Simulation summary

PtAu3 (R-3m), (11-20) surface, 7.1 Å film
functional: r2SCAN
surface formation energy: 1.3 J/m^2

monoclinic FeRhS4(001) (#14), 11.0 Å thick film
functional: r2SCAN
maximum local spin moment: 1.018 μB